Relaxed structures from a DFT study of interstitial Ni at the P core of the 90° Shockley partial in GaP (F-43m)

They can include metastable forms and reference structures, such as a clean host or a free molecule. Learned potentials proposed many of the starting structures, and made any amorphous part.

The defect in the dipole's cell (Ga288NiP288, charge -3, net moment 1 μB), relaxed in r2SCAN:
577
Lattice="18.8726 -18.9398 0.0166 21.1277 18.9398 -0.0294 0 0 15.4207" pbc="T T T"
P 19.646 -16.176 0.034
Ga 21.845 -15.372 0.027
P 15.061 -13.023 0.022
P 21.744 -13.01 0.015
Ga 17.29 -12.231 0.019
P 10.552 -9.873 0.021
P 17.269 -9.862 0.013
Ga 12.793 -9.069 0.006
Ga 19.499 -9.072 0.008
P 19.541 -6.707 0.005
Ga 8.267 -5.88 0.017
Ga 15.093 -5.909 0.003
Ga 21.772 -5.909 -0.001
Ga 28.373 -5.95 -0.001
P 8.183 -3.517 0.018
Ga 3.682 -2.756 0.023
Ga 17.488 -2.759 0
P 17.815 -0.408 -0.001
P 36.73 -0.428 0.009
Ga 1.148 0.407 0.038
P 34.069 2.714 0.005
P 20.313 2.762 -0.011
Ga 29.415 3.477 0.002
Ga 36.291 3.548 0.002
Ga 15.991 3.617 -0.006
P 22.668 5.924 -0.013
P 29.415 5.871 -0.011
P 16.063 5.959 -0.009
Ga 18.268 6.731 -0.01
Ga 24.911 6.708 -0.015
Ga 31.671 6.663 0
P 18.292 9.081 -0.009
P 24.949 9.076 -0.01
Ga 13.881 9.816 -0.012
Ga 20.505 9.864 -0.012
Ga 27.186 9.868 -0.007
P 13.864 12.148 0
P 20.48 12.217 -0.015
P 27.166 12.238 -0.01
Ga 16.049 12.975 -0.02
Ga 22.69 13.017 -0.01
P 22.6 15.374 -0.012
Ga 18.133 16.148 -0.013
Ga 30.647 -2.915 0.092
P 3.373 -0.398 0.085
Ga 7.605 0.396 0.051
Ga 13.375 0.595 0.235
P 31.2 -0.634 0.444
Ga 11.158 0.593 1.299
P 33.133 -0.524 1.64
P 11.77 -3.435 1.791
P 10.544 2.838 1.826
P 18.413 -13.021 1.948
P 25.039 -12.97 1.915
Ga 20.632 -12.226 1.942
P 13.897 -9.894 1.941
P 20.605 -9.865 1.934
P 27.214 -9.841 1.91
Ga 16.138 -9.088 1.943
Ga 22.821 -9.059 1.93
Ga 29.431 -9.101 1.922
P 29.425 -6.768 1.928
P 16.187 -6.71 1.943
P 22.857 -6.702 1.926
P 9.449 -6.64 1.94
Ga 18.434 -5.921 1.934
Ga 25.078 -5.913 1.919
Ga 11.707 -5.826 1.877
P 18.564 -3.554 1.936
P 25.179 -3.556 1.915
Ga 27.405 -2.784 1.922
Ga 33.729 -2.824 1.889
Ga 14.117 -2.702 1.904
Ga 20.816 -2.749 1.921
P 21.128 -0.394 1.906
P 27.667 -0.43 1.869
Ga 16.816 0.397 1.947
Ga 23.402 0.404 1.863
Ga 37.862 0.423 1.852
P 4.076 2.767 1.935
P 17.026 2.763 1.919
P 23.669 2.762 1.894
Ga 32.8 3.356 1.931
Ga 25.949 3.526 1.886
Ga 6.241 3.622 1.896
Ga 19.24 3.561 1.92
Ga 12.706 3.681 1.895
P 32.774 5.794 1.927
P 19.348 5.923 1.918
P 26.035 5.905 1.901
P 12.756 6.008 1.915
Ga 14.973 6.728 1.92
Ga 21.571 6.716 1.918
Ga 28.293 6.685 1.921
Ga 8.364 6.761 1.872
P 14.982 9.066 1.923
P 21.61 9.078 1.919
P 28.322 9.075 1.917
Ga 17.184 9.859 1.918
Ga 23.837 9.873 1.919
P 17.153 12.209 1.914
P 23.817 12.238 1.922
Ga 19.359 12.987 1.909
Ga 26.046 13.044 1.924
P 19.272 15.338 1.897
Ga 21.455 16.161 1.908
P 21.197 18.529 1.902
P 16.304 -16.187 1.961
Ga 18.523 -15.38 1.963
Ga 13.883 -12.294 1.953
Ga 9.435 -9.042 1.951
Ga 31.649 -6.076 1.965
P 31.624 -3.772 2.011
P 4.841 -3.53 1.959
Ga 7.071 -2.684 1.987
P 14.623 -0.385 1.974
Ga 4.487 0.413 2.002
P 30.435 2.67 1.969
P 6.767 -0.325 2.109
Ga 29.874 0.345 2.081
P 11.311 -0.35 3.522
Ni 32.81 0.278 3.671
Ga 26.127 -9.062 3.842
P 12.806 -6.652 3.836
P 26.144 -6.715 3.847
P 21.89 -3.554 3.845
P 34.851 -3.567 3.839
Ga 24.123 -2.751 3.843
Ga 10.755 -2.646 3.771
P 37.074 -0.492 3.846
P 24.393 -0.396 3.822
Ga 26.631 0.404 3.813
P 27.016 2.75 3.839
P 13.733 2.769 3.809
P 20.327 2.76 3.841
P 7.282 2.895 3.844
Ga 15.94 3.551 3.842
Ga 22.573 3.555 3.832
Ga 9.476 3.671 3.772
P 16.037 5.912 3.847
P 22.683 5.923 3.838
P 9.464 6.01 3.791
Ga 18.248 6.706 3.846
Ga 24.927 6.711 3.835
Ga 11.669 6.767 3.84
P 11.666 9.099 3.84
P 18.277 9.064 3.846
P 24.97 9.088 3.841
Ga 20.492 9.856 3.847
Ga 27.213 9.898 3.847
P 20.461 12.213 3.849
P 27.221 12.288 3.845
Ga 16.052 13.013 3.836
Ga 22.673 13.009 3.847
P 22.57 15.369 3.847
Ga 18.192 16.075 3.849
P 19.646 -16.179 3.886
Ga 21.851 -15.374 3.88
P 15.016 -13.113 3.877
P 21.743 -13.014 3.868
Ga 17.253 -12.28 3.874
Ga 23.947 -12.209 3.857
P 10.547 -9.891 3.873
P 17.252 -9.902 3.865
P 23.916 -9.853 3.854
Ga 12.777 -9.053 3.859
Ga 19.484 -9.094 3.861
P 19.535 -6.726 3.856
Ga 28.361 -5.956 3.855
Ga 15.069 -5.887 3.867
Ga 21.763 -5.915 3.851
Ga 8.339 -5.781 3.874
P 28.409 -3.614 3.857
P 15.169 -3.513 3.873
P 8.365 -3.365 3.88
Ga 30.614 -2.859 3.919
Ga 3.648 -2.764 3.875
Ga 17.459 -2.746 3.859
P 3.329 -0.403 3.877
P 17.802 -0.395 3.907
Ga 1.099 0.401 3.871
Ga 13.52 0.389 3.884
Ga 20.054 0.401 3.855
P 33.919 2.505 3.861
Ga 36.186 3.428 3.857
Ga 29.327 3.497 3.899
P 29.387 5.882 3.864
Ga 31.655 6.639 3.855
Ga 13.891 9.827 3.859
P 13.878 12.154 3.878
P 30.808 -0.535 3.985
Ga 7.747 0.592 4.106
Ga 34.969 0.146 4.205
Ga 9.958 0.588 5.169
P 27.633 -0.423 5.747
P 10.521 2.836 5.681
Ga 12.72 3.592 5.744
Ga 8.368 6.753 5.732
P 16.287 -16.215 5.816
Ga 18.506 -15.395 5.81
P 18.405 -13.033 5.802
P 25.037 -12.971 5.795
Ga 13.87 -12.306 5.797
Ga 20.624 -12.234 5.795
P 13.892 -9.905 5.78
P 20.598 -9.871 5.789
P 27.218 -9.844 5.766
Ga 9.433 -9.05 5.799
Ga 16.132 -9.101 5.788
Ga 22.814 -9.062 5.778
Ga 29.432 -9.084 5.779
P 29.431 -6.754 5.782
P 16.187 -6.725 5.78
P 22.848 -6.705 5.778
P 9.447 -6.648 5.799
Ga 31.642 -6.005 5.813
Ga 18.432 -5.931 5.78
Ga 25.069 -5.913 5.773
Ga 11.702 -5.831 5.781
P 31.63 -3.693 5.845
P 4.815 -3.556 5.793
P 18.562 -3.568 5.774
P 25.164 -3.559 5.774
P 11.757 -3.436 5.778
Ga 20.81 -2.76 5.771
Ga 27.386 -2.771 5.783
Ga 33.779 -2.815 5.808
Ga 7.03 -2.7 5.788
Ga 14.075 -2.683 5.822
P 33.475 -0.506 5.793
P 21.11 -0.406 5.774
Ga 4.317 0.402 5.833
Ga 16.664 0.402 5.829
Ga 23.338 0.412 5.755
P 30.411 2.637 5.823
P 4.066 2.77 5.795
P 17.008 2.757 5.774
P 23.647 2.766 5.769
Ga 32.762 3.336 5.796
Ga 19.236 3.547 5.767
Ga 6.241 3.621 5.792
Ga 25.915 3.552 5.772
P 32.762 5.78 5.778
P 12.748 5.946 5.753
P 19.346 5.913 5.77
P 26.022 5.922 5.774
Ga 14.958 6.711 5.775
Ga 21.572 6.704 5.768
Ga 28.281 6.693 5.793
P 14.976 9.056 5.788
P 21.608 9.067 5.771
P 28.318 9.08 5.781
Ga 17.177 9.862 5.771
Ga 23.835 9.859 5.77
P 17.144 12.216 5.772
P 23.808 12.223 5.77
Ga 19.353 12.992 5.788
Ga 26.034 13.024 5.768
P 19.267 15.343 5.806
Ga 21.455 16.162 5.788
P 21.241 18.533 5.817
P 6.502 -0.382 5.858
P 14.371 -0.327 5.941
Ga 37.88 0.384 5.89
Ga 29.904 0.265 5.964
P 9.804 -0.373 7.371
Ga 10.406 -2.669 7.617
Ga 9.49 3.641 7.624
P 19.643 -16.181 7.741
Ga 21.841 -15.375 7.734
P 15.041 -13.052 7.728
P 21.742 -13.014 7.722
Ga 17.27 -12.247 7.728
Ga 23.936 -12.184 7.71
P 10.544 -9.893 7.727
P 17.257 -9.877 7.72
P 23.91 -9.837 7.706
Ga 12.783 -9.082 7.709
Ga 19.488 -9.082 7.716
Ga 26.125 -9.061 7.692
P 12.832 -6.695 7.687
P 19.528 -6.718 7.714
P 26.142 -6.718 7.697
Ga 28.357 -5.953 7.704
Ga 8.267 -5.882 7.726
Ga 15.088 -5.916 7.709
Ga 21.757 -5.917 7.707
P 15.216 -3.552 7.704
P 21.87 -3.557 7.706
P 28.416 -3.619 7.698
P 34.833 -3.618 7.748
P 8.183 -3.519 7.728
Ga 3.678 -2.758 7.738
Ga 17.484 -2.764 7.706
Ga 24.1 -2.753 7.695
P 17.811 -0.413 7.706
P 24.355 -0.397 7.694
P 36.707 -0.426 7.737
Ga 20.04 0.401 7.692
Ga 26.594 0.395 7.656
P 27.006 2.741 7.703
P 34.015 2.672 7.718
P 7.333 2.782 7.697
P 20.313 2.758 7.701
P 13.805 2.893 7.698
Ga 29.328 3.469 7.749
Ga 36.243 3.512 7.713
Ga 15.996 3.614 7.702
Ga 22.557 3.557 7.701
P 22.67 5.921 7.702
P 29.387 5.864 7.727
P 9.458 5.983 7.654
P 16.066 5.956 7.703
Ga 31.65 6.635 7.707
Ga 11.668 6.735 7.677
Ga 18.27 6.732 7.697
Ga 24.912 6.705 7.707
P 11.664 9.071 7.68
P 18.291 9.084 7.697
P 24.949 9.073 7.705
Ga 13.873 9.844 7.713
Ga 20.505 9.863 7.702
Ga 27.187 9.862 7.712
P 13.848 12.181 7.736
P 20.477 12.216 7.709
P 27.166 12.233 7.703
Ga 16.041 12.987 7.712
Ga 22.688 13.014 7.704
P 22.596 15.371 7.71
Ga 18.121 16.16 7.72
Ga 30.604 -2.79 7.765
P 30.993 -0.522 7.842
P 3.369 -0.399 7.808
Ga 34.389 0.306 7.795
Ga 1.142 0.402 7.788
Ga 7.605 0.396 7.762
Ga 13.38 0.594 7.941
Ga 11.161 0.592 9.007
P 11.77 -3.437 9.499
P 10.546 2.838 9.535
P 25.039 -12.972 9.623
Ga 20.63 -12.229 9.647
P 13.896 -9.887 9.646
P 20.602 -9.867 9.641
P 27.218 -9.843 9.615
Ga 16.137 -9.084 9.65
Ga 22.816 -9.066 9.637
Ga 29.441 -9.107 9.621
P 29.437 -6.78 9.617
P 22.846 -6.71 9.633
P 9.449 -6.643 9.647
Ga 18.429 -5.922 9.644
Ga 25.065 -5.926 9.623
Ga 11.707 -5.828 9.583
P 18.552 -3.557 9.648
P 25.151 -3.572 9.618
Ga 20.799 -2.753 9.635
Ga 27.369 -2.796 9.604
Ga 14.118 -2.704 9.612
P 21.067 -0.395 9.644
P 27.617 -0.443 9.564
Ga 23.31 0.413 9.623
Ga 37.795 0.385 9.639
P 4.075 2.766 9.643
P 17.027 2.759 9.63
P 23.649 2.764 9.634
Ga 25.932 3.539 9.642
Ga 6.241 3.621 9.604
Ga 19.24 3.559 9.632
Ga 12.708 3.681 9.603
P 32.774 5.803 9.635
P 19.348 5.921 9.627
P 26.027 5.913 9.638
P 12.756 6.008 9.624
Ga 14.972 6.73 9.628
Ga 21.571 6.714 9.63
Ga 8.365 6.76 9.579
P 14.981 9.069 9.633
P 21.611 9.076 9.632
P 28.323 9.067 9.641
Ga 17.185 9.856 9.63
Ga 23.836 9.874 9.632
P 17.154 12.201 9.632
P 23.818 12.238 9.634
Ga 19.349 13.006 9.631
Ga 26.046 13.045 9.636
P 19.257 15.358 9.632
Ga 21.443 16.166 9.629
P 21.158 18.527 9.637
P 16.307 -16.191 9.66
Ga 18.517 -15.384 9.662
P 18.414 -13.021 9.652
Ga 13.886 -12.284 9.657
Ga 9.434 -9.045 9.656
P 16.183 -6.708 9.651
Ga 31.623 -5.958 9.682
P 31.594 -3.626 9.73
P 4.843 -3.53 9.671
Ga 7.072 -2.684 9.697
Ga 33.761 -2.741 9.673
P 33.326 -0.462 9.709
P 14.624 -0.386 9.684
Ga 29.901 0.262 9.747
Ga 4.489 0.413 9.717
Ga 16.818 0.394 9.658
P 30.462 2.619 9.681
Ga 32.813 3.371 9.652
Ga 28.292 6.672 9.661
P 6.769 -0.325 9.821
P 11.313 -0.351 11.23
Ga 26.113 -9.096 11.548
P 12.807 -6.644 11.545
Ga 28.337 -6.061 11.541
P 28.334 -3.75 11.518
Ga 24.11 -2.76 11.544
Ga 10.758 -2.647 11.48
P 24.367 -0.404 11.545
Ga 34.555 0.35 11.456
Ga 26.597 0.368 11.47
P 13.731 2.769 11.52
Ga 9.475 3.671 11.481
P 9.463 6.009 11.501
Ga 11.668 6.765 11.549
P 11.663 9.096 11.549
P 19.644 -16.178 11.591
Ga 21.846 -15.378 11.587
P 15.068 -13.027 11.581
P 21.739 -13.019 11.575
Ga 17.293 -12.233 11.579
Ga 23.941 -12.221 11.565
P 10.549 -9.878 11.581
P 17.271 -9.867 11.574
P 23.903 -9.87 11.562
Ga 19.499 -9.077 11.57
Ga 12.783 -9.042 11.565
P 26.115 -6.76 11.55
P 19.539 -6.714 11.566
Ga 15.071 -5.882 11.577
Ga 21.765 -5.913 11.56
Ga 8.342 -5.781 11.583
P 21.881 -3.554 11.557
P 34.859 -3.61 11.567
P 15.167 -3.51 11.586
P 8.368 -3.365 11.589
Ga 3.648 -2.76 11.585
Ga 17.456 -2.745 11.576
P 3.324 -0.401 11.589
P 17.786 -0.394 11.632
P 36.8 -0.414 11.588
Ga 1.089 0.4 11.584
Ga 13.52 0.388 11.594
Ga 20.029 0.406 11.593
P 27.052 2.712 11.565
P 34.077 2.71 11.564
P 20.317 2.763 11.562
P 7.281 2.895 11.553
Ga 29.406 3.42 11.617
Ga 15.939 3.547 11.551
Ga 36.289 3.543 11.555
Ga 22.559 3.564 11.557
P 29.414 5.834 11.595
P 16.037 5.907 11.552
P 22.677 5.93 11.557
Ga 18.248 6.701 11.554
Ga 24.92 6.724 11.557
Ga 31.665 6.657 11.557
P 18.28 9.057 11.555
P 24.969 9.097 11.557
Ga 13.881 9.84 11.558
Ga 20.491 9.858 11.556
Ga 27.213 9.904 11.559
P 13.865 12.172 11.566
P 20.463 12.216 11.557
P 27.223 12.292 11.556
Ga 16.053 12.99 11.559
Ga 22.674 13.014 11.557
P 22.572 15.372 11.558
Ga 18.15 16.166 11.561
Ga 30.472 -2.898 11.672
Ga 7.752 0.593 11.815
P 29.914 -0.598 12.132
Ga 9.961 0.588 12.879
P 27.87 -0.586 13.2
Ga 27.368 -2.884 13.432
P 33.543 -0.434 13.388
P 10.52 2.837 13.392
Ga 8.367 6.75 13.444
P 16.311 -16.181 13.525
Ga 18.525 -15.383 13.522
P 18.417 -13.019 13.512
P 25.035 -12.971 13.506
Ga 13.934 -12.23 13.505
Ga 20.633 -12.229 13.506
P 13.918 -9.851 13.493
P 20.602 -9.866 13.5
P 27.218 -9.848 13.477
Ga 16.157 -9.069 13.5
Ga 22.816 -9.068 13.489
Ga 29.434 -9.094 13.495
Ga 9.436 -9.044 13.509
P 29.431 -6.762 13.493
P 16.2 -6.701 13.493
P 22.846 -6.712 13.488
P 9.448 -6.644 13.51
Ga 31.646 -6.02 13.511
Ga 18.444 -5.917 13.494
Ga 25.067 -5.941 13.48
Ga 11.704 -5.829 13.493
P 31.618 -3.692 13.54
P 4.819 -3.553 13.5
P 18.571 -3.557 13.49
P 25.145 -3.589 13.474
P 11.757 -3.434 13.49
Ga 20.819 -2.753 13.489
Ga 33.754 -2.798 13.469
Ga 7.034 -2.699 13.497
Ga 14.074 -2.681 13.536
P 21.123 -0.399 13.497
Ga 4.325 0.404 13.536
Ga 16.653 0.404 13.55
Ga 23.356 0.415 13.479
Ga 37.817 0.4 13.514
P 4.064 2.771 13.504
P 17.001 2.758 13.488
P 23.659 2.769 13.48
Ga 25.934 3.547 13.462
Ga 32.929 3.523 13.491
Ga 6.24 3.621 13.502
Ga 12.719 3.593 13.455
Ga 19.226 3.551 13.483
P 12.745 5.948 13.465
P 19.341 5.915 13.483
P 26.029 5.919 13.481
P 32.832 5.9 13.488
Ga 14.957 6.707 13.478
Ga 21.565 6.71 13.48
Ga 28.291 6.691 13.491
P 14.977 9.051 13.48
P 21.607 9.071 13.48
P 28.322 9.079 13.487
Ga 17.182 9.846 13.481
Ga 23.832 9.866 13.481
P 17.157 12.194 13.48
P 23.81 12.228 13.48
Ga 19.352 13.006 13.485
Ga 26.035 13.029 13.477
P 19.264 15.363 13.488
Ga 21.453 16.175 13.491
P 21.196 18.541 13.511
P 6.507 -0.381 13.565
P 30.687 2.683 13.552
P 14.363 -0.326 13.656
Ga 31.341 0.365 13.708
P 9.805 -0.372 15.081
Ga 10.406 -2.668 15.329
P 24.519 -0.399 15.336
Ga 26.838 0.387 15.278
Ga 9.489 3.641 15.336
Ga 23.939 -12.18 15.423
P 23.915 -9.832 15.419
Ga 26.132 -9.057 15.405
P 12.836 -6.685 15.403
P 26.153 -6.709 15.411
P 28.42 -3.598 15.405
P 34.839 -3.618 15.399
P 15.22 -3.546 15.418
P 21.898 -3.546 15.416
Ga 24.137 -2.747 15.403
Ga 20.046 0.404 15.408
Ga 34.482 0.358 15.36
P 27.093 2.741 15.358
P 7.331 2.782 15.408
P 13.802 2.894 15.41
Ga 22.556 3.562 15.402
P 9.456 5.982 15.368
Ga 11.666 6.735 15.392
P 11.661 9.073 15.4
